In2Ga3AsBi4 (R3m) / HSE12s / near-Fermi-level density of states (DOS, window half-width ≈ 0.2 eV) 0.077 states/eV per atom
Ti2Zn2C (R-3m) / HSE06 / near-Fermi-level density of states (DOS, window half-width ≈ 0.2 eV) 0.329 states/eV per atom
TiAuB (Cmcm), keeping the TiCuB lattice / BEEF-vdW / near-Fermi-level density of states (DOS, window half-width ≈ 0.2 eV) 0.321 states/eV per atom
ScGa3Al2 (P-3m1) / MS2 / near-Fermi-level density of states (DOS, window half-width ≈ 0.2 eV) 0.242 states/eV per atom
Mo6IrCu (Pm-3) / LDA / near-Fermi-level density of states (DOS, window half-width ≈ 0.2 eV) 1.079 states/eV per atom
Zr2PdGa (P4/mmm) / HSE06 / near-Fermi-level density of states (DOS, window half-width ≈ 0.2 eV) 0.607 states/eV per atom
aluminium monotelluride (Fm-3m), uniaxial strain ε = +1.5% along [001] / r²SCAN / near-Fermi-level density of states (DOS, window half-width ≈ 0.2 eV) 0.432 states/eV per atom / average vF 9.815 10⁵ m/s / ΔE vs. the undeformed cell 1.527 meV atom⁻¹ / uniaxial stress σ (positive in tension) 1.293 GPa
NbWSe2Te2 (P-6m2) / TASK / near-Fermi-level density of states (DOS, window half-width ≈ 0.2 eV) 0.621 states/eV per atom
TiNbSi3C5 (P3m1) / PBEsol / near-Fermi-level density of states (DOS, window half-width ≈ 0.2 eV) 0.419 states/eV per atom
YCo2Zn (R3m) / vdW-DF2 / near-Fermi-level density of states (DOS, window half-width ≈ 0.2 eV) 0.963 states/eV per atom / average vF 2.395 10⁵ m/s / electron spin polarization in an energy window around EF -39.50 % / maximum site-projected spin moment 1.203 μB
Sn2SSeTe2 (P3m1), (0001) plane strained biaxially by +2%, remaining dimensions unchanged / LDA / near-Fermi-level density of states (DOS, window half-width ≈ 0.2 eV) 0.322 states/eV per atom
MnFeB2 (Amm2), +4.5% biaxial strain in the (001) plane / AM05 / near-Fermi-level density of states (DOS, window half-width ≈ 0.2 eV) 0.572 states/eV per atom / average vF 2.747 10⁵ m/s / electron spin polarization in an energy window around EF -46.07 % / maximum site-projected spin moment 1.719 μB / ΔE vs. the undeformed cell 52.09 meV atom⁻¹ / direction-averaged in-plane stress σip (positive for tension) 22.28 GPa
Ti3Ru3GeSi2 (P-62m) / HSE06 / near-Fermi-level density of states (DOS, window half-width ≈ 0.2 eV) 0.422 states/eV per atom
CsCl-type VRu, uniaxial strain ε = +1.5% along [111] / PBEsol / near-Fermi-level density of states (DOS, window half-width ≈ 0.2 eV) 1.610 states/eV per atom / average vF 3.014 10⁵ m/s / ΔE vs. the undeformed cell 2.490 meV atom⁻¹ / uniaxial stress σ (positive in tension) 4.106 GPa
RuNi2Cu (P-6m2) / PBEsol / near-Fermi-level density of states (DOS, window half-width ≈ 0.2 eV) 1.094 states/eV per atom / average vF 3.153 10⁵ m/s / G_VRH 94.87 GPa / VRH Young's modulus 250.4 GPa / second-order elastic constant C11 379.5 GPa / second-order elastic constant C12 169.9 GPa
Au2Ag3 (R-3m), on the lattice of Ni2Ag3 / HSE12s / near-Fermi-level density of states (DOS, window half-width ≈ 0.2 eV) 0.218 states/eV per atom